We ran HSE06 hybrid DFT on interstitial H near the interface of SiO2 on relaxed Si0.25Ge0.75(001) (0.4 Å into the Si0.25Ge0.75 from interface 1, bonded to 2 Si at charge +1, bonded to 1 Si at charge -1) (remark: one site in one model; shallow levels aren't counted; its rebonding leaves an atom further out short of a bond) and found that its q(EF = E_VBM), Si₀.₂₅Ge₀.₇₅ is 1 e and its q(EF = E_CBM), Si₀.₂₅Ge₀.₇₅ is -1 e.